{"compound": "LaAuBi₂", "space_group": "No. 129", "system": "substitutional Ni impurity at the Au site, 1-in-8 replacement", "method": "DFT-HSE06", "electronic density of states near the Fermi level (within about 0.4 eV) [states/eV per atom]": 0.332}
{"compound": "cadmium metastannate", "space_group": "No. 161", "system": "(11-20)-oriented surface, 11.1 Å thick film", "method": "PBEsol+D3", "ionization energy [eV]": 6.37}